## trigonal FrRbAg2Te2 [P-3m1]
rev-vdW-DF2 results
calculated band gap: 0.35 eV